{"formula": "coherent rutile TiO2/SnO2 multilayer with periodic (100) stacking", "case": "3 and 1 cation planes in turn, stress-free", "xc": "r²SCAN+rVV10", "remark": "not checked against measurements", "energy with respect to 0.75 rutile TiO2 + 0.25 rutile SnO2 [meV per formula unit]": 47.7}